{"compound": "tetragonal ZnK3H5", "space_group": "I4/mcm", "system": "(110) surface plane, outermost layer K, subsurface 2 H, from the bulk band edges", "method": "HSE06", "CBM depth below vacuum [eV]": -0.56}
{"compound": "KCuAlF6", "space_group": "Pnma", "system": "(001) surface, ending in K over 3 F, from the bulk band edges", "method": "HSE06", "CBM depth below vacuum [eV]": 3.20}
{"compound": "orthorhombic Ag2GeS3", "space_group": "Cmc21", "system": "(110) surface plane, outermost layer GeS2, subsurface Ag, from the bulk band edges", "method": "r2SCAN", "CBM depth below vacuum [eV]": 4.93}
{"compound": "2H delafossite silver cobalt oxide", "system": "(10-11) surface plane, outermost layer half a layer of Co, subsurface O, from the bulk band edges", "method": "r2SCAN+U", "CBM depth below vacuum [eV]": 3.44}